amorphous In-Ga-Zn-O (In:Ga:Zn = 3:2:1), O atom (bonded to 2 In and 1 Ga; 3.49 Å from the defect) at an O vacancy (charge +2; the missing O was bonded to 1 In, 2 Ga and 1 Zn; nearest metals In at 2.3 Å, Ga at 2.3 Å, Ga at 2.4 Å, Zn at 2.9 Å and Ga at 3.0 Å) by r²SCAN (remark: such values missed their lab check; a learned potential made the glass) => quadrupole coupling C_Q of ¹⁷O 4.80 MHz, field-gradient asymmetry η 0.50